Calculated properties

Al4GeO8 [C2/m, monoclinic] by LDA → E_form -3.03 eV atom⁻¹
LaO6Sc2Y [P4/mmm, tetragonal] by GGA-PBE → E_form -3.19 eV atom⁻¹
Mn4SeTe3 [P4mm] by LDA → E_form -0.16 eV atom⁻¹
Mg2SSe5Zn4 [P3m1, trigonal], biaxial ε∥ = +1.6%, (0001) plane by PW91 → V/N 24.6 Å3/atom
CsLiMoO4 [Cm, monoclinic] by GGA-PBEsol → volumetric mass density 3.175 g/cm3, mean NN distance 1.938 angstrom, lattice parameter along the a axis 14.12 angstrom, lattice parameter b 6.143 angstrom, unit-cell parameter c 7.278 angstrom, angle between the a and c axes of the conventional cell 96.61 degrees
PbSnO2 [P4mm] by PBE+D3 → V/N 19.8 Å3/atom
N3Nb2Zr [P2/m, monoclinic] by GGA-PBE → density of states within about 0.4 eV of the Fermi energy 0.427 states/eV per atom
CaHgMg2O4 [R3m, rhombohedral], pressure: 15 GPa by PBE+D3(BJ) → average electron effective mass 0.43 m₀
Al2In2P3Sb [Amm2, orthorhombic] by PET-OMat-S (machine-learned potential) → E_form -0.29 eV atom⁻¹
Sr2HfPbO6 [P4/mmm] by MACE-MPA-0 (machine-learned potential) → GH 76.71 GPa, VRH-averaged elastic modulus E 194.0 GPa, c11 235.2 GPa, c12 102.9 GPa, c13 70.56 GPa, c33 276.5 GPa
CdZnO2 [P-4m2] by GGA-PBEsol → lowest q = 0 optical phonon frequency ν_opt (minus sign if imaginary) 93.19 1/cm
Co3Cu [P4/mmm, tetragonal] by vdW-DF-cx → magnetic moment 1.15 μB per atom
Ni [Fm-3m] by GGA-PBEsol → lattice parameter along the a axis 3.463 angstrom, volumetric mass density 9.383 g/cm3, mean NN distance 2.449 angstrom; vs experiment: a = 3.524 Å (fcc), density 8.9 g/cm³ (fibre)
GePd2 [Pnma, orthorhombic] by LDA → V/N 14.6 Å3/atom
AcBr3 [P63/m, hexagonal] by GGA-PBEsol → calculated VBM–CBM gap 3.97 eV
Hf2LaNaO6 [I-42m, tetragonal] by GGA-PBEsol → volumetric mass density 7.716 g/cm3, mean NN distance 2.164 angstrom, lattice parameter along the a axis 5.654 angstrom, unit-cell parameter c 8.278 angstrom, average Hf-site bond length (6 nearest neighbors) 2.072 angstrom